Crystal & Space group & Case & Theory & Remark & Computed band-gap energy [eV] \\
\hline
FeNiMn2O6 & R3 & - & vdW-DF-C09 & not the ground state & 0.0 \\
nevskite (bismuth monoselenide) & - & - & HSE06+D3(BJ) & doubtful: the k-points may have missed a band edge, or a crossing of bands & 0.2 \\
AgCd₂AlS₄ & C2 & - & HSE06 & - & 2.4 \\
calcium nickel nitride & P4/mmm & [001] axis strained uniaxially by +0.8% & r2SCAN & - & 0.0 \\